First-principles data

WV [Fd-3m]; PET-MAD-S 1.6 (machine-learned potential); heat of formation: -0.13 eV per atom
tetragonal Cu2HgSiSe4 [No. 121], (001) biaxial strain, ε = -4.5%; hybrid DFT (HSE06); lowest zone-center optical phonon frequency (negative if imaginary): 37.70 cm⁻¹
tetragonal intermetallic Ta3W2Co [No. 123]; DFT (PBEsol); atomic volume: 15.7 Å^3/atom
tetragonal ordered Ge0.25Si0.75 [No. 122], uniaxially strained by -3% along [100]; mBJ; calculated energy gap: 0.77 eV
rhombohedral barium lanthanum niobium oxide (Ba2LaNbO6) [No. 148], (0001) biaxial strain, ε = -1.6%; DFT (r2SCAN); static k value: 80.7; vs experiment: unstrained Ba2LaNbO6 (phase not stated): static permittivity = 37.4 (ceramic, at 7.2 GHz)
trigonal ordered In0.5Al0.5As0.25Sb0.75 [No. 156]; DFT (PBEsol); heat of formation: -0.11 eV per atom
BaCaAg2Te2F2 [P4mm]; AM05; hole effective mass (harmonic mean over directions): 0.425 mₑ
Rb4ClBr3 [Pm-3m], -2.4% uniaxial strain along [110]; PBEsol+D3(BJ); calculated smallest direct gap: 4.609 eV
tetragonal Hf3NbC2N2 [No. 99]; DFT (r2SCAN); volumetric mass density: 11.94 g/cc; mean nearest-neighbour distance: 2.226 angstrom; lattice parameter a: 3.219 angstrom; lattice parameter c: 9.131 angstrom; ⟨d⟩ from the Nb site to its 6 NNs: 2.270 angstrom
HfTiAu [P4/nmm]; hybrid DFT (HSE06); calculated energy gap: 0.00 eV
MoPt2-type WPt2, pressure: 4 GPa; DFT (r2SCAN); lattice parameter a: 2.759 angstrom; unit cell dimension b: 3.943 angstrom; lattice parameter c: 8.263 angstrom; volumetric mass density: 21.21 g/cc; mean nearest-neighbour distance: 2.719 angstrom; d_min(Pt–first shell): 2.699 angstrom
orthorhombic strontium magnesium oxide (SrMg3O4) [No. 65]; DFT (r2SCAN); isotropic shear modulus μ (Hill approximation): 84.34 GPa; polycrystalline Young's modulus (Hill): 210.2 GPa; Poisson's ratio νH in the Hill approximation: 0.246; polycrystalline longitudinal sound velocity: 7.802 km s⁻¹; polycrystalline shear wave velocity: 4.528 km s⁻¹
rhombohedral Li3NbSe3Te [No. 160]; DFT (PBEsol); heat of formation: -0.87 eV per atom
trigonal Sn3S5Se [No. 157], (0001) biaxial strain, ε = -1.5%; r2SCAN+D3(BJ) (remark: without LO-TO splitting); highest Γ-point phonon frequency: 347 cm⁻¹
CdHgIn2F10 [P-1]; hybrid DFT (HSE06); calculated energy gap: 4.20 eV
tetragonal ordered NaAgCl1.5Br0.5 [No. 123]; WC (remark: doubtful: it includes the strain energy of another functional's geometry); alloy formation enthalpy from the Pm-3m parent compounds Na4Cl3Br and Ag4Cl3Br: 7.778 meV per atom